Computed values

underdense amorphous InGaZnO₄ of density 5.53 g/cm³, Zn atom (bonded to 5 O at 1.92 to 2.30 Å), pristine structure from quench run 5 by HSE06 on r2SCAN geometries (remark: such values missed their lab check; a learned potential made the glass) -> C_Q(⁶⁷Zn) 16.8 MHz
splitting of SiI₂OH* into SiI₂* and OH* on the tetragonal WSi₂(112) surface with silicon as the outermost layer by RPBE//rev-vdW-DF2 (remark: not checked against measurements; a pose with a barely broken bond is lower) -> reaction energy relative to isolated adsorbed species, without coadsorbate interactions -0.36 eV
amorphous SiO₂ film surface with an areal OH density of 4.1/nm², reaction O-[C3H9Si]* + HfCl4 → O-HfCl3* + [C3H9Si]Cl at a full inhibitor layer of (dimethylamino)trimethylsilane (bound by SiMe3(NMe2) + H* → SiC3H9* + C2H7N; 2.8 per nm²), less one molecule per cell,, A = 1.45 nm², P = 10 Pa by transition-state theory on optB88-vdW//r2SCAN+rVV10 (remark: not checked against measurements; one patch of a glass that a learned potential made; the slab has a lower form; with estimated vibrations) -> base-10 logarithm of the per-site net rate in s⁻¹ at 150 °C, assuming no competing reactions -7.9, base-10 logarithm of the per-site net rate in s⁻¹ at 250 °C, assuming no competing reactions -6.5, base-10 logarithm of the per-site net rate in s⁻¹ at 350 °C, assuming no competing reactions -5.5
clean Mo(110), reaction MoOCl4 → MoOCl3* + Cl* at a full inhibitor layer of 3-hexyne (bound by hexyne → C6H9* + ½ H2; 3.3 per nm²), A = 1.54 nm², P = 10 Pa by transition-state theory on optB88-vdW//r2SCAN+rVV10 (remark: not checked against measurements; the adsorbed precursor is ionized, so this holds only at about one per cell; with estimated vibrations) -> log₁₀ of the forward reaction rate per surface site (s⁻¹) at 400 °C, back reaction ignored 4.1
gas-phase proton-transfer reaction TaI₅ + N₂H₄ → Ta(NH₂NH)I₄ + HI by ωB97X-D3(BJ) -> r(Ta–I) of the reacting bond in the first reactant 2.61 angstrom, Mayer bond order in reactant 1 of the Ta–I bond involved in the reaction 1.26, Ta partial charge in the first reactant (Hirshfeld scheme) 0.34 e, length of the reacting H–N bond in the second reactant 1.02 angstrom, H–N Mayer bond order in the second reactant (reacting bond) 0.99
4H-SiC in P63mc, S on C's site next to interstitial O, 4H polytype, charge 0, Cs symmetry, local vibrational mode: the 2nd highest of 2, in a phonon gap by r2SCAN meta-GGA (remark: the structure may be metastable in r2SCAN) -> fraction of the mode's kinetic energy localized on the defect's O atom 0.27, fractional contribution of a nearby carbon atom to the kinetic energy of the mode (greater of 2 such contributions) 0.11, mode kinetic energy fraction on the smaller contributor of 2 nearby C atoms 0.10, mode KE fraction on one Si (1.73 Å from defect O) 0.05, mode KE fraction on one Si (1.74 Å from defect O) 0.05, mode KE fraction on one Si (1.76 Å from defect O) 0.03
hydroxylated α-Al₂O₃(0001) surface with 15.3 bridging OH groups per nm², C atom (in C8H10O2Ru; bonded to 3 H and C; one of 2 alike) of the adsorbed product of the step Ru(dmbd)(CO)3 → Ru(dmbd)(CO)2* + CO (dmbd = 2,3-dimethylbutadiene), adsorbed at an areal density of 0.73/nm² by r2SCAN ΔSCF on r2SCAN+rVV10 geometries (remark: its lab check passed, but had no case like this; the product may have lower forms) -> C 1s core ionization energy (relative to the vacuum level of the surface with no adsorbate, calibrated using one experimental peak) 289.84 eV
RuAl(110) (clean surface), Al atom (in C4H10AlO; bonded to O and C, and to 2 Ru of the surface) of reacted AlMe2(OiPr) (split into C4H10AlO (on Al and Ru) and CH3 (on Ru)), adsorbed at an areal density of 1.00/nm² by PBEsol ΔSCF on r2SCAN+rVV10 geometries (remark: its lab check passed, but had no case like this; its calibration, in a metal, may not carry over; other products may be lower) -> Al 2p3/2 binding energy (referenced to the Fermi level, calibrated to one measured line) 72.43 eV
rhodium (Rh) in Fm3̄m, #225, under uniaxial compression along [100], all other stress components relaxed by r2SCAN meta-GGA -> effective elastic modulus of the slowest sound wave at a compressive strain of 8% 84.3 GPa, effective elastic modulus of the slowest sound wave at a compressive strain of 10% 51.3 GPa
the reaction CH2CCCH2CHC* → CH2CCCHCHC* + H* on Ir(211) by optB88-vdW//rev-vdW-DF2 (remark: not checked against measurements) -> reaction energy relative to isolated adsorbed species, without coadsorbate interactions -0.21 eV
aqueous equilibrium [Zr(OH)2(H2O)6]²⁺ + Cl⁻ + H⁺ ⇌ [ZrCl(OH)(H2O)6]²⁺ + H2O by ωB97M-V/SMD//B3LYP-D4 with 12 explicit outer waters plus a DLPNO-CCSD(T) correction found without them (remark: not checked against measurements, and ωB97M-V/SMD's mean absolute error on binding constants is 1.8 log units) -> base-10 logarithm of the equilibrium constant at 25 °C 0.6
reaction Ru(C6H6)(chd)* + O* → Ru(C6H6)* + cyclo[CH(O)CH2CH2CHCHCH]* on Ru(0001) precovered with 7.5 O per nm², 1.59 nm² cell, chd: 1,3-cyclohexadiene by harmonic transition-state theory on rev-vdW-DF2 (remark: this method missed its lab check on clean surfaces' barriers; only an estimate, as no saddle converged; may be too fast, as any rise to the separated fragments isn't counted) -> log10 of the site-normalized forward rate constant in s⁻¹ at unit coverages, 200 °C -36.9, log10 of the site-normalized forward rate constant in s⁻¹ at unit coverages, 300 °C -28.3, log10 of the site-normalized forward rate constant in s⁻¹ at unit coverages, 400 °C -22.3
the aqueous cleavage of the Zn-O bond of Zn(OH)(H2O)2-OZn(OH)(H2O)2 (a cluster model of an oxide of In, Ga, Zn or Sn, such as IGZO or ITO) by water (helped by NH3), 3 further explicit waters, etchant at 1 mol/L, hydrolysis by PBE0-D3(BJ)/SMD//B3LYP-D4 (remark: this method missed its lab check; includes the metal's uptake of water; the metal may hold too few waters; forms with a further bridge, which can be much lower, were left out) -> Gibbs energy change ΔG for forming the prereaction complex from the separated reactants at 25 °C -23.7 kJ mol⁻¹, Gibbs free energy of activation for Zn–O bond cleavage at 25 °C relative to the separated reactants 21.4 kJ mol⁻¹, relative Gibbs energy of the post-reaction complex (25 °C, separated reactants as zero) -6.8 kJ mol⁻¹
monoclinic HfO2 in P21/c, interstitial Ta, net spin 0 μB at charge +3 and 1 μB at charge +2 by DD-r2SCAN (remark: the spin is unsure; a lower electronic state was found; such values missed their lab check) -> lattice relaxation energy in charge state +3, starting from the relaxed structure of charge state +2 0.97 eV, Huang–Rhys factor S for relaxation in charge state +3 from the geometry of charge state +2 28, effective phonon frequency ħΩ for charge state +3 in the +3/+2 configuration coordinate diagram 28 meV, lattice relaxation energy in charge state +2, starting from the relaxed structure of charge state +3 1.02 eV, Huang–Rhys factor S for relaxation in charge state +2 from the geometry of charge state +3 29, effective phonon frequency ħΩ for charge state +2 in the +3/+2 configuration coordinate diagram 29 meV
Mo(110)/BCC Ta(110) coincidence interface doped with Al, 1 solute per 0.63 nm², 9:8 surface unit cell match, twist angle 19.5°, Ta strain 1.1% and 1.1% by r2SCAN meta-GGA (remark: not checked against measurements; an idealized interface, with no sites tried inside the Ta; an atom of the conductor has entered the other material) -> surface segregation energy of the solute at the Ta fracture surface relative to a substitutional site in bulk Mo (negative = favorable) -0.64 eV
otherwise H-covered Si(110), reaction Br* + H* → HBr(g) (recombinative desorption) at two bonded surface atoms (Ge-Br and Ge-H), 1.25 nm² cell by HSE06-D3(BJ)//r2SCAN+rVV10 with a ωB97M-V cluster correction (remark: r2SCAN+rVV10 missed its lab check on barriers) -> energy barrier 2.18 eV, E_b,rev referenced to the adsorbed products 0.13 eV, ΔE‡_overall, largest rise from any state to a subsequent one, desorption step included 2.44 eV
amorphous TiO2 with 4.1 OH per nm², reaction O-[C6H11]* + MoO2Cl2 → O-MoOCl2(O[C6H11])* at a full inhibitor layer of 3-hexyne (bound by hexyne + H* → C6H11*; 2.7 per nm²), 1.46 nm² cell by r2SCAN+rVV10 (remark: an unconfirmed saddle; one patch of a glass that a learned potential made) -> shorter active C-O distance in the transition state 1.33 angstrom, longer reacting C–O bond distance at the saddle point 1.72 angstrom, TS bond length of the reacting Mo–O pair 2.08 angstrom
gas-phase reaction SiF3(NSi2H6) → SiF3 + NSi2H6, NSi2H6: disilylamido by a collision-limit estimate on ωB97M(2)//PBE0-D3(BJ) (remark: not checked against measurements) -> common logarithm of an upper bound on the high-pressure-limit rate constant in s⁻¹ at 200 °C -37.9, common logarithm of an upper bound on the high-pressure-limit rate constant in s⁻¹ at 300 °C -27.9, common logarithm of an upper bound on the high-pressure-limit rate constant in s⁻¹ at 400 °C -20.8
Si(100)-(2×1), with one H on each dimer atom, reaction Si-H* + Ti(NMe2)4 → Si-Ti(NMe2)3* + HNMe2 (ligand exchange on a hydrogen-ended surface), 1.18 nm² cell by HSE06-D3(BJ)//r2SCAN+rVV10 (remark: not checked against measurements) -> adsorption energy before reaction (negative if bound) -0.77 eV, reaction energy ΔE, separated reactants → separated products -0.38 eV, reaction energy from separated reactants to adsorbed products, before desorption -0.53 eV, energy required to desorb the gaseous product 0.15 eV
antiphase boundary on (0 0 1) with displacement vector 1/2[1 0 0] in fluorite PtAl2 by DFT (PBEsol) (remark: not checked against measurements) -> γ_APB 0.439 J m⁻²
the reaction CH2C* → CH2* + C* on Si-terminated C54-TiSi2(111) by rev-vdW-DF2 (remark: not checked against measurements; the surface itself rearranges) -> reaction energy relative to isolated adsorbed species, without coadsorbate interactions 0.05 eV
reaction Rh(CH3CH(CH2)CH3)Cl2* → Rh(CH3C(CH2)CH3)Cl2* + H* on Al/Rh-terminated RhAl(110) by optB88-vdW//rev-vdW-DF2 (remark: this method puts whole depositions too far uphill) -> reaction energy relative to isolated adsorbed species, without coadsorbate interactions -0.30 eV
As-site-doped InAs (F-43m) with 5.6×10²⁰ Ge atoms per cm³ (3.12% of that sublattice), periodically arranged neutral impurities, cell dimensions from r2SCAN+rVV10 for the undoped crystal, no spin-orbit interaction by r2SCAN meta-GGA (remark: not checked against measurements) -> band velocity renormalization v/v_undoped at the Fermi surface (corrected for Brillouin-zone folding) 1.01, retained spectral weight (unfolded band, Fermi surface) 85 %, Ge band character at E_F 8.0 %, fraction of the band on the replaced host atom prior to doping, at the Fermi surface 2.3 %
HfO₂/nitrided SiO₂/Si(001), mean line of the regular Si atoms inside the amorphous SiO2 on the channel's lower face in a stack by HSE06 ΔSCF (remark: one small model of the interface; includes this model's interface dipole) -> Si 2p core-electron binding energy (CEBE) from the Si VBM, with one-line calibration to experiment 102.89 eV